r2SCAN+rVV10 gives Li2CdSiTe4 in I-4 a net magnetization of 0.0 μB per atom.
r2SCAN+rVV10 predicts that rhombohedral Ga₂Ca₃S₆ in R3̄m, rhombohedral has a net magnetization of 0.0 μB per atom.
r²SCAN predicts that RaGe4O9 in P321 has a net magnetization of 0.0 μB per atom.
r²SCAN gives monoclinic PdSi₁₅B₈P₈ in C2, monoclinic a net magnetization of 0.0 μB per atom.
r²SCAN predicts that rhombohedral Ca₃LiSbO₆ in R3̄c, rhombohedral has a net magnetization of 0.0 μB per atom.
r2SCAN+rVV10 gives orthorhombic Hg₂CuTe₃ in Imm2, orthorhombic a net magnetization of 0.0 μB per atom.
r²SCAN gives trigonal Sc₄Se₃S in P3̄m1, trigonal a net magnetization of 0.0 μB per atom.
r2SCAN+rVV10 gives orthorhombic Bi₂Ba₃O in Pbam, orthorhombic a net magnetization of 0.0 μB per atom.
r²SCAN predicts that orthorhombic InZn₂Zr₂ in Cmmm, orthorhombic has a net magnetization of 0.0 μB per atom.
r2SCAN+rVV10 gives monoclinic Sn₃MnCd₄Ag₈Se₁₂S₄ in Cm, monoclinic a net magnetization of 0.1 μB per atom.
r²SCAN gives Ca2AsI in R-3m a net magnetization of 0.0 μB per atom.
r2SCAN+rVV10 predicts that V3MoO4(PO4)4 in P2 (remark: the magnetic order is undecided) has a net magnetization of 0.0 μB per atom.
r2SCAN+rVV10 gives cubic perovskite PaBaO₃ a net magnetization of 0.0 μB per atom.
r2SCANh predicts that tetragonal Be₁₆TiGe₇Si₈P₃₂ in I4̄, tetragonal has a net magnetization of 0.0 μB per atom.
r2SCAN+rVV10 predicts that Zn3In2Te6 in R3 has a net magnetization of 0.0 μB per atom.
r2SCAN+rVV10 gives orthorhombic Cr₂VC₂ in Cmcm, orthorhombic a net magnetization of 0.0 μB per atom.
r2SCAN+rVV10 gives trigonal ZrZnCl₆ in P3̄1c, trigonal a net magnetization of 0.0 μB per atom.
r²SCAN gives tetragonal Ga₂CuTe₄ in I4̄, tetragonal a net magnetization of 0.0 μB per atom.
r²SCAN gives GaAsO4 in C2221 a net magnetization of 0.0 μB per atom.
r2SCAN+rVV10 gives cubic PuBaO₃ a net magnetization of 0.0 μB per atom.
r2SCAN+U predicts that monoclinic Ti₃FeNaO₈ in Cm, monoclinic has a net magnetization of 0.0 μB per atom.
r²SCAN gives monoclinic Zn₃Cu₆Li in P2₁/m, monoclinic a net magnetization of 0.0 μB per atom.
r²SCAN gives tetragonal TiTbSi in P4/nmm, tetragonal (remark: 4f moments left out) a net magnetization of 0.1 μB per atom.
r2SCAN+rVV10 gives rhombohedral HfNaSb₂ in R3̄m, rhombohedral a net magnetization of 0.0 μB per atom.